First-principles data

## amorphous SiO₂ with 4.1 OH/nm², reaction O-H* + Ru(EtCp)2 → O-Ru(EtCp)* + EtCpH (Ru(EtCp)2 = bis(ethylcyclopentadienyl)ruthenium) at a full inhibitor layer of 1,3-diisopropylimidazol-2-ylidene (bound by IiPr + H* → C9H17N2*; 0.7 per nm²), 1.45 nm² surface unit cell, gas-phase pressure of 10 Pa
transition-state theory on HSE06-D3(BJ)//r2SCAN+rVV10 results
remark: not checked against measurements; one patch of a glass that a learned potential made; the slab has a lower form; with estimated vibrations
log10 of the rate constant of desorption of the gaseous product in s⁻¹ (250 °C): 2.9

## amorphous HfO₂ with 6.7 OH/nm², reaction O-H* + HfCl4 → O-HfCl3* + HCl at a full inhibitor layer of trichloro(propyl)silane (bound by Si(nPr)Cl3 + H* → SiC3H7Cl2* + HCl; 2.5 per nm²), less one molecule per cell,, 1.19 nm² surface unit cell, gas-phase pressure of 10 Pa
transition-state theory on r2SCAN+rVV10 results
remark: not checked against measurements; one patch of a glass that a learned potential made; with estimated vibrations
log10 of the rate constant of desorption of the gaseous product in s⁻¹ (250 °C): 12.4
log10 of the reaction probability per collision (250 °C): 0.0

## amorphous Si₃N₄, surface groups: 4.3 NH₂/nm² + 4.3 NH/nm², reaction C8H18O3P* + H2O → OctPO3H2 + OH* at a full inhibitor layer of octylphosphonic acid (bound by OctPO3H2 + NH2* → PC8H18O3* + NH3; 4.3 per nm²), 1.16 nm² surface unit cell, gas-phase pressure of 10 Pa
transition-state theory on r2SCAN+rVV10 results
remark: this method missed its lab check on layers' densities and losses; its edge-sharing tetrahedra may be unusually reactive; one patch of a glass that a learned potential made; the slab has a lower form
log10 of the rate constant of desorption of the gaseous product in s⁻¹ (250 °C): 3.3
log10 of the reaction probability per collision (250 °C): -13.6

## amorphous RuO₂ film on Ru(0001) bearing 3.8 OH/nm² (model of the native oxide on Ru), reaction Ru(EtCp)2 → C14H17Ru* + H* (by C-H scission, and then H2O leaves to the gas; Ru(EtCp)2 = bis(ethylcyclopentadienyl)ruthenium) at a full inhibitor layer of pyridine (bound by pyridine → pyridine*; 1.9 per nm²), 1.57 nm² surface unit cell, gas-phase pressure of 10 Pa
transition-state theory on r2SCAN+rVV10 results
remark: not checked against measurements; one patch of a glass that a learned potential made; the reference layer relaxed to a lower form; with estimated vibrations
log10 of the rate constant of desorption of the gaseous product in s⁻¹ (250 °C): 5.8
log10 of the reaction probability per collision (250 °C): -7.2

## hydroxylated monoclinic ZrO2(-111), with 4.5 bridging OH per nm², reaction [C4H10O3P]H* + Ru(EtCp)2 → [C4H10O3P]Ru(EtCp)* + EtCpH (Ru(EtCp)2 = bis(ethylcyclopentadienyl)ruthenium) at a full inhibitor layer of butylphosphonic acid (bound by BuPO3H2 + OH* → PC4H10O3* + H2O; 4.5 per nm²), 1.33 nm² cell, gas at 10 Pa
transition-state theory on ωB97M-V//r2SCAN+rVV10 results
remark: not checked against measurements; the reference layer relaxed to a lower form; with estimated vibrations
log10 of the rate constant of desorption of the gaseous product in s⁻¹ (250 °C): 10.1

## H-terminated Si(110) (one H per top-layer Si atom), reaction Mo(CO)6 → Mo(CO)5* + CO, 1.25 nm² surface unit cell, gas-phase pressure of 10 Pa
transition-state theory on HSE06-D3(BJ)//r2SCAN+rVV10 results
remark: not checked against measurements
log10 of the rate constant of desorption of the gaseous product in s⁻¹ (250 °C): 13.0

## amorphous WO3 with 4.1 OH per nm² (a model of tungsten's native oxide), carrying the product of O-H* + Mo(NMe2)4 → O-Mo(NMe2)3* + HNMe2, reaction Mo(NMe2)3* + H2 → MoH(NMe2)2* + HNMe2, 1.46 nm² surface unit cell, gas-phase pressure of 10 Pa
transition-state theory on r2SCAN+rVV10 results
remark: not checked against measurements; one patch of a glass that a learned potential made; the precursor's own reaction is doubtful
log10 of the rate constant of desorption of the gaseous product in s⁻¹ (250 °C): 8.0
log10 of the reaction probability per collision (250 °C): -11.5

## clean (111) facet of Cu, reaction [C6H4N3]* + Ru(tmm)(CO)3 → [C6H4N3]Ru(tmm)(CO)2* + CO (Ru(tmm)(CO)3 = tricarbonyl(trimethylenemethane)ruthenium) at a full inhibitor layer of benzotriazole (bound by benzotriazole → C6H4N3* + ½ H2; 4.7 per nm²), less one molecule per cell,, 1.48 nm² surface unit cell, gas-phase pressure of 10 Pa
transition-state theory on r2SCAN+rVV10 results
remark: not checked against measurements; with estimated vibrations
log10 of the rate constant of desorption of the gaseous product in s⁻¹ (250 °C): 5.1
log10 of the reaction probability per collision (250 °C): -19.1

## amorphous Al2O3 with 7.2 OH per nm², reaction O-H* + GaCl3 → O-GaCl2* + HCl at a full inhibitor layer of (dimethylamino)trimethylsilane (bound by SiMe3(NMe2) + H* → SiC3H9* + C2H7N; 2.7 per nm²), 1.11 nm² cell, gas at 10 Pa
transition-state theory on r2SCAN+rVV10 results
remark: not checked against measurements; one patch of a glass that a learned potential made; the slab has a lower form; with estimated vibrations
log10 of the rate constant of desorption of the gaseous product in s⁻¹ (250 °C): 12.5

## clean (110) facet of W, reaction C2F3O* + H2O → C2HF3O + OH* at a full inhibitor layer of CF3COOH (bound by CF3COOH → C2OF3* + O* + ½ H2; 3.4 per nm²), 1.48 nm² surface unit cell, gas-phase pressure of 10 Pa
transition-state theory on r2SCAN+rVV10 results
remark: this method missed its lab check on layers' densities and losses
log10 of the rate constant of desorption of the gaseous product in s⁻¹ (250 °C): 5.1
log10 of the reaction probability per collision (250 °C): -6.5

## TiN(100) (clean surface), reaction C2H5* → C2H4 + H* at a full inhibitor layer of iodoethane (bound by EtI → C2H5* + I*; 1.7 per nm²), slab cell with a surface area of 1.78 nm²
transition-state theory on r2SCAN+rVV10 results
remark: this method missed its lab check on layers' densities and losses
log10 of the rate constant of desorption of the gaseous product in s⁻¹ (250 °C): 8.9

## 4H-SiC(0001), with one H on each top Si atom, reaction Si-H* + MoCl5 → Si-Cl* + MoHCl4, 0.98 nm² cell, gas at 10 Pa
transition-state theory on HSE06-D3(BJ)//r2SCAN+rVV10 results
remark: not checked against measurements; on the hexagonally stacked one of this polytype's two terraces
log10 of the rate constant of desorption of the gaseous product in s⁻¹ (250 °C): 12.5